DFT results

Ba2MgAu3Zn4 (P-4m2, no. 115); HSE12s; electronic density of states near the Fermi level (within about 0.4 eV) 0.480 states/eV per atom